Computed values

MACE-MPA-0 (machine-learned potential) gives Rb₂K₂Ag₂AsP in #1 (P1 order with 67% unlike pairs) a bulk modulus B of 20 GPa.